At the r²SCAN level, Mg replacing Si at the (131) twin boundary in C54-phase TiSi₂ (on the Si site 0.5 Å from the boundary plane, 1 solute atom per 0.73 nm², a < b < c setting) (remark: not checked against measurements) shows a ΔE_seg from a substitutional site in bulk TiSi₂ (negative = attractive) of -0.70 eV.